Computed values

With optB88-vdW//rev-vdW-DF2, we obtain for the reaction CHCO* → CHC* + O* on Ru(10-15) (remark: the same calculation in rev-vdW-DF2 missed its lab check) an activation barrier relative to the adsorbed reactant of 0.69 eV.